Computed values

- Sr2CaAl (space group P4/mmm): r2SCAN position of the reflectivity dip 430 nm, R at the reflectance dip 37 %
- RhZnAl4 (space group I4_1/amd): r2SCAN position of the reflectivity dip 500 nm, R at the reflectance dip 40 %
- SrMgInAl2 (space group Imm2): r2SCAN position of the reflectivity dip 510 nm, R at the reflectance dip 55 %
- SrLa2Ru (space group R3m): r2SCAN position of the reflectivity dip 420 nm, R at the reflectance dip 49 %